r²SCAN+rVV10 predicts that neutral Te_i in Mo2S3Te (P2/m, #10) (24-atom cell) (remark: doubtful: the cell, or its vacuum, may be too small for this result) has a calculated energy gap between occupied and unoccupied states of 0.000 eV. optB86b-vdW gives Ge substituting for Ga in InGaB2As4 (P1) (1 in 4) a calculated energy gap between occupied and unoccupied states of 0.000 eV. HISS gives a Re atom occupying a Sn lattice site in alpha-PbO2-type SnO2 (Pbcn, orthorhombic) (1-in-8 replacement) a calculated energy gap between occupied and unoccupied states of 2.577 eV and a total spin moment per cell of 3 Bohr magnetons. r²SCAN+D3(BJ) gives neutral V_As (site 2 of 4) in indium gallium arsenide In6GaAs7 (I-4m2, #119) (28-atom cell) a calculated energy gap between occupied and unoccupied states of 0.000 eV. BLYP gives the copper indium antimonide Cu4InSb (F-43m, #216) a calculated energy gap between occupied and unoccupied states of 0.000 eV. GGA-PBEsol gives Ag_Cu (site 5 of 5) in scandium copper oxide Sc5Cu5O13 (P1, #1) (1 in 10) a calculated energy gap between occupied and unoccupied states of 0.024 eV. GGA-PBEsol gives In3Ga2As2Sb3 (R3m, #160) a calculated energy gap between occupied and unoccupied states of 0.000 eV. r²SCANh predicts that neutral V_Al (site 3 of 4) in In2Al4N3P3 (P3m1, #156) (48-atom cell) has a calculated energy gap between occupied and unoccupied states of 0.000 eV. MN12-SX predicts that neutral V_S (site 4 of 7) in Mo4S7Te (P3m1, #156) (36-atom cell) has a calculated energy gap between occupied and unoccupied states of 0.049 eV. HISS predicts that neutral Na_Sr in sodium strontium ruthenium oxide NaSr2RuO6 (P21/c, #14) (40-atom cell) has a calculated energy gap between occupied and unoccupied states of 1.388 eV, a total spin moment per cell of 3 Bohr magnetons and a maximum local spin moment of 0.857 Bohr magnetons. GGA-PBEsol gives Pb substituting for Cu in Cu2HgSnS4 (I-42m) (1 in 8) a calculated energy gap between occupied and unoccupied states of 0.000 eV. DFT-LDA predicts that Pt_Sn in chalcopyrite CdSnP2 (1 in 8) has a calculated energy gap between occupied and unoccupied states of 0.000 eV.